crystal; symmetry; functional; remark; energy of mixing from W3MoN4 and Hf3MoN4 in the Pmn21 structure [meV/atom]
monoclinic Hf₅Mo₂N₈W; Pm, no. 6; rVV10; doubtful: it includes the strain energy of another functional's geometry; -76.88